Calculated properties

heavily germanium-doped 3C-SiC (F-43m, doping concentration 1.5×10²¹ cm⁻³, 3.12% C-site substitution) (periodic dopants in the neutral charge state, lattice vectors of the r2SCAN-relaxed undoped host, spin-orbit effects omitted) was studied in LAK on r2SCAN geometries (remark: not checked against measurements), where its number of free carriers per dopant in the host's bands equals 0.00. Within LAK on r2SCAN geometries, an In atom (with a share of the trapped electrons; neighbours O at 2.19, 2.20 and 2.22 Å; nearest metal In at 2.98 Å; 2.71 Å from the defect) at interstitial H (charge -1; as a hydroxyl; nearest metals Zn at 2.5 Å, Ga at 2.6 Å, In at 2.7 Å, Zn at 2.8 Å and Ga at 3.0 Å) in amorphous InGaZnO4 of low density (5.53 g/cm³) (remark: such values missed their lab check, which had only other elements; a learned potential made the glass; the structure isn't a minimum in HSE06; metals trap two of the electrons, and in HSE06 such forms are almost never as stable as charge +1; includes a lasting rearrangement of the glass) is found to have a quadrupole coupling C_Q of ¹¹⁵In of -330 MHz and a field-gradient asymmetry η of 0.56. H$_2$O/t-WSi$_2$(112) (Si-terminated) was studied in rev-vdW-DF2, where its shortest bond from adsorbate O to surface Si equals 2.10 Å and its O-H bond length within the adsorbate equals 0.98 Å. Within DD-RSH-CAM, La on Sn's site in rutile SnO2 (P42/mnm) (remark: a lower state may be missing; a further charge may be stable; this method missed its lab check) is found to have a lowest stable charge of -1 e. Mg-doped anatase TiO$_2$ with 1 Mg substituting for Ti and 1 oxygen vacancy per 8 formula units (lowest-energy config. found, zero-stress cell, s.g. Cm, ideal-anatase axes a ≤ b, monodomain, const. strain, 0 K) was studied in r2SCAN+rVV10 with PBEsol's Born charges and ε∞ (remark: this method missed its lab check; the anatase cell is probably only metastable; the cell is polar, so this may be a frozen ferroelectric's response), where its lowest principal static permittivity equals 19.4, its middle principal static permittivity equals 38.5 and its highest principal static permittivity equals 65.2. The N$_\text{O}$ defect in monoclinic HfZrO$_4$ (P2$_1$, monoclinic) (ordered alloy, lattice site 2a, coordination shell Zr ×2, Hf ×1, O ×1 at avg. 2.21 Å) was studied in DFT-r2SCAN, where its Bader charge of the N atom (defect charge +5) equals 0.37 e, its Bader charge of the N atom (defect charge +4) equals 0.05 e, its Bader charge of the N atom (defect charge +3) equals -0.26 e, its Bader charge of the N atom (defect charge +2) equals -0.51 e, its Bader charge of the N atom (defect charge +1) equals -1.00 e and its Bader charge of the N atom (defect charge 0) equals -1.27 e. Within rev-vdW-DF2, Ti(CH3C(CH3)O) adsorbed on Al-terminated γ-TiAl(110) (remark: this method missed its lab check) is found to have a formation energy (against Ti(s), CH4(g), H2O(g) and H2(g)) of 1.11 eV. TiCl$_4$ on GaN(10-10) (F on every top Ga, H on every top N, one each) (coverage 1.01 per nm², reacted: split into TiFCl3 (with F from the surface, on F) and Cl (on Ga), 1 Ti-Cl bond opened) was studied in HSE06-D3//r2SCAN+rVV10 (remark: not checked against measurements; other products may be lower), where its reactive adsorption energy from the gas (negative if exothermic) equals -1.79 eV. Within transition-state theory on r2SCAN+rVV10 (no better than guessing on published processes), the initial uptake of MoCl5 after the inhibitor trichloro(propyl)silane (100 Pa; a full layer wherever it stays) on adsorbate-free Mo(110) against non-crystalline Si$_3$N$_4$ with 4.3 NH$_2$ and 4.3 NH per square nanometre (gas-phase precursor at a pressure of 10 Pa) (remark: this method missed its lab check on sticking probabilities; first steps on ideal surfaces, not a film's selectivity; one patch of a glass that a learned potential made; the slab has a lower form; this approach missed its lab check on selectivity; uptake on Mo(110) is rough; uptake on Si3N4 is rough) is found to have a log10 of the uptake rate on Mo(110) over that on Si3N4 (250 °C) of 17.5. the gas-phase dissociative ionization e⁻ + HfCl(NMe2)2 → Hf(NMe2)2⁺ + Cl + 2 e⁻ was studied in ωB97M-V//ωB97X-D3(BJ) (remark: not checked against measurements), where its thermochemical threshold energy at 0 K equals 11.01 eV. gaseous ZrCl(OMe)3 (name: chlorotrimethoxozirconium) was studied in ωB97M-V//ωB97X-D3(BJ) (remark: the ion is at best metastable), where its Zr 4d share of the extra electron's orbital in the relaxed anion equals 63 %, its Zr 5s share of the extra electron's orbital in the relaxed anion equals 28 % and its root-mean-square radius of the extra electron's orbital in the relaxed anion equals 1.9 Å. Within DFT-r2SCAN, a-In-Ga-Zn-O (In:Ga:Zn = 1:3:6) containing an H_i defect (charge +1, H bonded to an O whose Zn neighbours lie at 1.99, 2.05, 2.06 Å, next O at 2.37 Å from the H) (remark: a learned potential made the glass; this method's wavenumbers just missed their lab check) is found to have a harmonic O-H stretch wavenumber of 3652 cm-1, a O-H bond length of 0.970 Å and a Bader charge of H of 0.57 e.